Calculated properties

compound; space group; case; method; remark; result; expt.
hexagonal Hf₆IrSb₂; #189; -; DFT (r2SCAN); -; "density ρ 13.19 g cm⁻³; signed distance to the hull of all other phases (positive above) -49 meV/atom; crystal binding energy relative to isolated atoms 6.27 eV per atom; DOS at the Fermi level 0.50 per eV per atom"; -
trigonal AlGeP(01-13) slab; #156; -; DFT (r2SCAN); may be polar; surface energy per unit area 1.1 J m⁻²; -
ZnBeSe2; I-42d; -; r2SCAN+rVV10; -; K_0 74 GPa; -
FeTiSbO6; P42nm; -; r2SCAN+U; -; "density ρ 5.44 g cm⁻³; signed distance to the hull of all other phases (positive above) 6 meV/atom"; -
SrW2O6; C2/m; -; r2SCANh; -; "calculated minimum direct energy gap 2.45 eV; calculated SOC-corrected band gap 2.39 eV; density ρ 7.30 g cm⁻³; signed distance to the hull of all other phases (positive above) 59 meV/atom"; -
orthorhombic Ca₃Pd; #62; -; DFT (r2SCAN); -; net magnetic moment μ 0.0 Bohr magnetons per atom; -
orthorhombic ZrTiC; #74; -; DFT (r2SCAN); -; "shear modulus 76 GPa; elastic modulus 192 GPa"; -
trigonal Pt₂In₃; #164; -; phonons alone in PBEsol, at 300 K; -; electron mean free path at 300 K 19.1 nm; -
tetragonal Ta₄MoC₄; #87; -; DFT (r2SCAN); -; K_0 292 GPa; -
chalcopyrite ZnSiAs2; I-42d; temperature: 600, bands: hse06, carriers: holes, doping: 19; perturbation theory (r2SCAN); -; AMSET input high-frequency relative permittivity 11.0; -
gamma-In₂S₃; -; -; HSE06+D3; -; E_form -0.7 eV per atom; In2S3 (I41/amd): formation enthalpy = -82.8 kcal/mol (Knudsen mass spectrometry)
Hf9W4Co; P63/mmc; (11-20) surface, no spin; DFT (r2SCAN); -; surface energy per unit area 2.4 J m⁻²; -
Be2C; Fm-3m; -; phonons at Γ and the response to a field (r2SCAN+rVV10); -; "static dielectric constant ε_s (AMSET input) 14.4; effective polar-optical-phonon (POP) energy 119 meV"; -
Cd3BeS4; P-43m; -; DFT (r2SCAN); -; K_0 68 GPa; -
rhombohedral Sr₁₄Sn₃As₁₂; #146; -; Boltzmann equation in r2SCAN; -; "fractional contribution of intermode tunnelling to κ_ph at T = 300 K from the phonon Boltzmann equation in r2SCAN 26.66 %; highest-to-lowest directional ratio of lattice thermal conductivity κ_l at 300 K obtained by solving the BTE with r2SCAN force constants 1.06; smallest principal value of the lattice thermal conductivity tensor at 300 K calculated with the r²SCAN functional 0.85 W/(m·K); mean relative phonon linewidth at 300 K (BTE, r2SCAN) 2.19 %; directionally averaged lattice thermal conductivity κ_L at 300 K from the r2SCAN phonon BTE 0.88 W/(m·K)"; -
Nd6C3F2; C2/m; -; Boltzmann equation in r2SCAN; "without scattering by electrons; metallic, and in good metals electrons carry most of the heat; the lattice part leaves out scattering by electrons, so may be too high"; "highest-to-lowest directional ratio of lattice thermal conductivity κ_l at 300 K obtained by solving the BTE with r2SCAN force constants 3.23; minimum over directions of the lattice thermal conductivity κ_l at 300 K from r2SCAN Boltzmann transport 1.13 W/(m·K); r2SCAN direction-averaged lattice thermal conductivity κ_L at 300 K 2.7 W/(m·K)"; -
rhombohedral Mg₃NiO₄; #166; -; r2SCAN with the gap of HSE06, with independent particles; -; "extinction coefficient k of the film at 193 nm 0.04; film refractive index at 193 nm 1.95"; -
trigonal Sn₃Te₂Se; #164; -; DFT (r2SCAN); -; "shear modulus 31 GPa; elastic modulus 76 GPa"; -
Ta8B11; Imm2; (120) surface; DFT (r2SCAN); -; WF 4.3 eV; -
rhombohedral Ta₇Ni₆(01-12) slab; #166; NSP calculation; DFT (r2SCAN); -; WF 4.4 eV; -
monoclinic Ag₂MgSiS₄; #7; -; r2SCAN+rVV10; -; "density ρ 3.84 g cm⁻³; signed distance to the hull of all other phases (positive above) 16 meV/atom; crystal binding energy relative to isolated atoms 3.94 eV per atom"; -
hexagonal Sc₅As₄Te; #194; -; DFT (PBEsol); -; "shear modulus 55 GPa; elastic modulus 136 GPa"; -
hexagonal YZnGe; #194; -; DFT (r2SCAN); -; "shear modulus 62 GPa; elastic modulus 150 GPa"; -
Zr3V4Fe2; P-1; -; Meep, on r2SCAN; -; "wire-grid extinction ratio (ER) at λ = 365 nm 35.0 dB; pass-axis transmittance of the wire grid at 365 nm 67 %"; -
alpha-Na₂PtO₃; #15; -; a photodiode's simulation (drift-diffusion, with HSE06's gap and AMSET on r2SCAN's bands); -; "photodiode 3 dB bandwidth 0.41 GHz; bandwidth-efficiency product 0.41 GHz; photodiode saturation current density 21.0 A/cm²; QE (λ = 193 nm) 100 %"; -
rock-salt YS; #225; -; anisotropic Eliashberg theory in PBEsol; -; anisotropic Eliashberg T_c 2.8 K; superconducting temperature = 2.8 K (single crystal, specific heat jump)
orthorhombic-I ZrO2; Pbca; -; HSE06+D3; -; calculated electronic band gap 5.5 eV; ZrO2 (phase not stated): band gap = 5.6 eV (nominal reported gap)
triclinic CuNiV₄O₁₂; #2; -; r2SCAN+U, with HSE06's ε∞; -; ε(0) 13; -
Dy2Sn2O7; Fd-3m; -; hybrid DFT (HSE06); 4f levels left out; "calculated minimum direct energy gap 4.60 eV; calculated SOC-corrected band gap 4.58 eV"; -
orthorhombic Y₂HfO₅; #62; -; DFT (r2SCAN); -; average volume per atom 14 A^3/atom; -
rhombohedral GaGeSe; #166; -; HSE06 with spin-orbit coupling where it matters, over all directions; -; conduction-band effective mass 0.12 mₑ; -
orthorhombic PtBe₂; #70; -; DFT (r2SCAN); -; E_form -0.7 eV per atom; -